BaInAlTe4 in P4/nbm / hybrid DFT (HSE06) / volume per atom: 38.0 A^3/atom
LaCuAlSi2 in I-4m2, neutral Al monovacancy (V_Al), supercell size: 25 atoms / DFT (r2SCAN) / mean outward NN displacement Δr around the defect: -0.149 Å / max. displacement of host atoms: 0.155 Å